According to LAK on r2SCAN geometries, an H atom (neighbours Ga at 1.54 Å (which has 3 O); nearest O at 2.70 and 2.80 Å) at an O vacancy holding one H (charge -1; as H on metal; the missing O was bonded to 2 In and 1 Ga; nearest metals In at 1.8 Å, Ga at 2.1 Å, In at 2.4 Å, In at 3.5 Å and Ga at 3.5 Å) in melt-quenched amorphous InGaZnO₄ (quench rate 270 K/ps) (remark: such values missed their lab check, which had only other elements; a learned potential made the glass; it may ionize in a larger cell; metals trap two of the electrons, and in HSE06 such forms are almost never as stable as charge +1) has a ²H quadrupole coupling C_Q (eQV_zz/h) of 0.083 MHz and an EFG tensor asymmetry of 0.01.